Si, Al–In defect pair (Al_Si–In_Si), spin state with total moment 0 μB for defect charge 0 and 1 μB for defect charge -1 by r2SCAN => configuration-coordinate difference ΔQ between the q = 0 and q = -1 equilibrium geometries 1.55 amu^½ Å, max. atomic displacement, 0/-1 0.13 angstrom
4H-CSi, Sc–vacancy defect pair (Sc_Si–v_Si), at the h site of Si and the k site of Si, spin moment 3 μB in charge state -2 and 2 μB in charge state -3 by r2SCAN (remark: the same atoms are lower as another defect; the spin is unsure; the pair isn't bound at some charges) => configuration-coordinate difference ΔQ between the q = -2 and q = -3 equilibrium geometries 1.49 amu^½ Å, max. atomic displacement, -2/-3 0.18 angstrom